Relaxed structures from a DFT study of the aqueous cleavage of the Sn-O bond of Sn(OH)3-OSi(OH)3 (a cluster model of a silicate of Sn) by HF2⁻; 3 further explicit waters

They can include metastable forms and fragments. Learned potentials proposed many of the starting structures.

The reactants' complex (2 F, 13 H, 10 O, 1 Si and 1 Sn atoms, charge -1, singlet), relaxed in B3LYP-D4 in a continuum of water:
27
pbc="F F F"
O -0.287 -2.295 -2.211
Si -1.368 -1.931 -1.027
O -2.845 -2.239 -1.691
O -1.224 -2.931 0.263
O -1.193 -0.383 -0.582
Sn 0.325 0.945 -0.767
O 1.107 0.007 -2.408
O -0.737 2.374 -1.719
O -0.313 1.703 1.18
F 0.524 -1.991 1.93
F 1.863 3.265 1.583
O 1.61 -0.313 0.5
O 1.935 2.273 -0.553
O -0.916 -0.094 2.953
H 0.329 -1.542 -2.417
H -3.598 -2.317 -1.088
H -0.555 -2.64 0.944
H 2.076 -0.037 -2.375
H -1.628 2.051 -1.923
H -0.562 1.005 1.88
H -0.41 -0.889 2.626
H 2.317 -0.753 -0.001
H 1.164 -1.036 1.097
H 1.956 2.849 0.576
H 1.922 2.955 -1.244
H 0.36 2.301 1.581
H -1.852 -0.338 2.892
